transition-state theory on rev-vdW-DF2//r2SCAN+rVV10 run on bare Cu(111), reaction HexSH → C6H13S* + H* (by S-H scission; HexSH = hexanethiol), 0.88 nm² cell, gas at 10 Pa (remark: this method missed its lab check on sticking probabilities) finished: lg(k_rev/s⁻¹), T = 250 °C = 4.5, log10 γ (γ = reaction probability per collision) at 250 °C = 0.0
LDA on r2SCAN+rVV10 geometries run on free-standing Hf0.5Zr0.5O2 slab (parent phase: polar orthorhombic Pca21, orientation: (010), cation layers: 6), polar along c, Hf and Zr ordered in alternate layers, after adsorption of 2 HF on each face of the 27 Å² cell (remark: not checked against measurements) finished: surface energy γ (mean of both faces, relative to the crystal and free HF at 0 K) = -1.1 J m⁻², energy measured from the monoclinic (P21/c) bulk and a reservoir of free HF at 0 K = -249.2 meV per cation, parent-crystal ΔE vs. bulk monoclinic (P21/c) = 43.3 meV per cation, total-energy change on adsorption per HF added to the pristine slab (negative if stabilizing) = -2.556 eV
transition-state theory on ωB97M-V//r2SCAN+rVV10 run on a-SiO2 (4.1 OH/nm²), reaction C2F3O2* + H* → CF3COOH at a full inhibitor layer of CF3COOH (bound by CF3COOH + OH* → C2O2F3* + H2O; 3.4 per nm²), 1.45 nm² surface unit cell (remark: r2SCAN+rVV10 missed its lab check on layers' densities and losses; a lower path may exist; one patch of a glass that a learned potential made; the products lie above the transition state; the slab has a lower form) finished: Arrhenius activation energy of the forward reaction at 250 °C = 0.67 eV, base-10 logarithm of the forward rate constant in s⁻¹ at 250 °C = 5.8
r2SCAN run on 4H-silicon carbide, nearest-neighbor F_C–V_Si pair, Si at the h site, C at the k site, total moment 2 μB for q = +1 and 1 μB for q = 0, metastable geometry for q = 0 (remark: such values missed their lab check) finished: photoluminescence linewidth at 0 K for recombination of a valence-band hole with the defect in charge state 0 = 0.36 eV
r2SCAN ΔSCF on r2SCAN+rVV10 geometries run on hydroxylated monoclinic HfO2 (-111) facet with 2.3 terminal OH and 2.3 μ-OH groups per nm², N atom (bonded to 2 C, and to Hf of the surface) of intact adsorbed imidazole, adsorbed at a surface density of 0.76 × 10¹⁴ per cm² (remark: not checked against measurements) finished: core-level N 1s binding-energy shift (relative to N bonded to 2 C in gaseous imidazole) = 0.74 eV, initial-state part of the N 1s shift (relative to N bonded to 2 C in gaseous imidazole) = 2.19 eV, final-state (screening) part of the N 1s shift (relative to N bonded to 2 C in gaseous imidazole) = -1.45 eV
ωB97M-V//ωB97X-D3(BJ) run on gas-phase dissociative electron attachment e⁻ + SiMe(CF3) → Si(CF3)⁻ + CH3 (remark: not checked against measurements) finished: thermochemical reaction threshold ΔE(0 K) = 1.60 eV
LDA run on monoclinic (P21/c) ZrO2 with Ga on 6.25% of the cation sites and compensating vacancies on 1.56% of the O sites, clamped to the polar phase's (111) plane at +3% biaxial strain, in its own lowest orientation, one quasi-random Zr30Ga2O63 cell (remark: not checked against measurements) finished: εr^S (static, mean) = 22.1, static εzz at fixed strain, z along the film normal, the long axis at about 55° and the twofold axis at about 55° to z, and z within the obtuse angle = 21.8, ε∞ (mean) = 5.37, minimum principal static dielectric constant (clamped, constant strain) = 19.4, intermediate principal value of the clamped static dielectric tensor = 21.7, highest principal static relative permittivity at constant strain = 25.2
rev-vdW-DF2 run on single S_Si defect 4.4 Å beneath the Si-terminated t-MoSi2(112) surface finished: z(S) − z(top atoms of clean surface) = -4.38 Å, shift of S from its lattice site = 0.05 Å, shortest S–Mo distance = 2.48 Å, shortest S–Si distance = 2.65 Å, Bader charge on S = -0.81 e, maximum host-atom displacement Δr_max = 0.22 Å
RPBE on rescaled r2SCAN geometries run on tantalum arsenide [#109], free-standing (001) slab, 1.76 nm thick,, asymmetric slab of 12 atomic layers, Ta-terminated top surface (remark: this method missed its lab check on elements' work functions) finished: mean work function φ (upper and lower surfaces) = 4.46 eV
rev-vdW-DF2//r2SCAN+rVV10 run on amorphous Si3N4 with 4.3 NH2 and 4.3 NH per nm², reaction N-H* + Ru(chd)(CO)3 → N-Ru(CO)3(chd·H)* (Ru(chd)(CO)3 = tricarbonyl(1,3-cyclohexadiene)ruthenium), 1.16 nm² cell (remark: r2SCAN+rVV10 missed its lab check on barriers; a lower path may exist; its edge-sharing tetrahedra may be unusually reactive; one patch of a glass that a learned potential made; the slab has a lower form) finished: activation barrier from the adsorbed state = 2.28 eV, apparent barrier (transition state vs. separated reactants) = 1.59 eV
r2SCAN+rVV10 run on Ta3N5 in non-crystalline form, reaction Ta-N + HF → Ta-F + H-N of one molecule with one Ta-N bond, for one 2.08 Å Ta–N bond chosen for its low-energy transition state, attacked Ta coordinated by 6 N, leaving N by 3 Ta, Ta–N–Ta angles 90° and 100° to that bond (remark: a learned potential made the glass; the molecule falls apart with no barrier; the attacked bond doesn't fully break) finished: ΔZPE of reaction (vs. free molecule + bare glass) = 0.12 eV
r2SCAN+rVV10 run on isolated Ru adatom on Ta(110) whose top layer contains Mo at a fraction of 1/4 (remark: the added element's arrangement is assumed) finished: adatom–Mo bond length (shortest) at the most stable site = 2.38 Å, adatom z coordinate at its ground-state site, with the clean surface's topmost atom at z = 0 = 1.66 Å, Bader charge at the most stable site = -0.89 e, absolute Hirshfeld spin moment of the adatom at its most stable site = 0.00 μ_B
ωB97M-V//ωB97X-D3(BJ) run on gas-phase dissociation MnMe⁻ → Mn + CH3⁻ (remark: not checked against measurements) finished: energy of dissociation at 0 K = 2.12 eV
r2SCAN+rVV10//rev-vdW-DF2 run on bond scission of adsorbed CH3C(C)CHC(C)CH3 that gives CH3C(C)CHC(C)CH2* and H* on ruthenium (0001) (remark: the same calculation in rev-vdW-DF2 missed its lab check) finished: activation energy (Ea) relative to the adsorbed reactant state = 1.06 eV
scalar-relativistic r2SCAN run on Cd + Sn system (two neutral atoms in free space), lowest electronic state found, unrestricted calculation finished: total spin squared ⟨S²⟩ at an interatomic distance of 2.4 Å = 2.01, total spin squared ⟨S²⟩ at an interatomic distance of 2.6 Å = 2.02
LAK ΔSCF on r2SCAN geometries run on amorphous Ga-Zn oxide (Ga:Zn = 5:1), Ga atom (with a share of the trapped electrons; neighbours O at 1.86, 1.90 and 1.93 Å; nearest metal Ga at 2.80 Å; 1.54 Å from the defect) at an O vacancy (charge 0; the missing O was bonded to 2 Ga and 2 Zn; nearest metals Ga at 1.5 Å, Ga at 1.7 Å, Zn at 2.5 Å, Zn at 2.6 Å and Ga at 3.3 Å) (remark: not checked against measurements; a learned potential made the glass) finished: core-electron binding energy shift ΔCEBE of Ga 2p from the Ga mean in the defect-free film = 0.02 eV